When HNMe2 adsorbed on α-cristobalite SiO2(101) with 4.9 OCH3 per nm² (0.61 intact molecules per nm²) is calculated with r2SCAN+rVV10 (remark: distant slab atoms move, so it may depend on the cell's size), the net Bader charge on the adsorbate is 0.01 e and the vacuum level shift on adsorption is 0.14 eV.